According to SevenNet-l3i5 (machine-learned potential), a Cl_Te center in trigonal Te [P3_121] (1 out of 27) has a ΔE_sub of -0.6 eV.
According to PBEsol, Ag substituting for Cu in HgBa2CuO4 [P4/mmm] (1 in 4) has a ΔE_sub of 1.2 eV.
At the PET-OMAD-S (machine-learned potential) level, a Bi_Nb center in trigonal W2NbTaC4 [P3m1] (1 out of 4) shows a ΔE_sub of 7.5 eV.
At the MACE-MPA-0 (machine-learned potential) level, a S_Br center in tetragonal Mg3F2Br4 [I4/mmm] (1 out of 16) shows a ΔE_sub of 1.6 eV.
According to PBE+D3(BJ), a P_S center in trigonal Nb2SSe3 [P3m1] (1 out of 4) has a ΔE_sub of 1.7 eV.
At the RPBE level, a S_P center in rhombohedral Al5PAs4 [R3m] (1 out of 4) (remark: doubtful: it includes the strain energy of another functional's geometry) shows a ΔE_sub of 0.6 eV.
According to PET-OMAD-S (machine-learned potential), a Mo_W center in tetragonal WO3 [P4/nmm] (-1% (001) epitaxial strain, dopant fraction 1/8) has a ΔE_sub of 0.9 eV.
According to r2SCAN, a S_N center (site 2 of 2) in phenacite-type Ge3N4 (1 out of 16) (remark: doubtful: it includes the strain energy of another functional's geometry) has a ΔE_sub of 3.1 eV.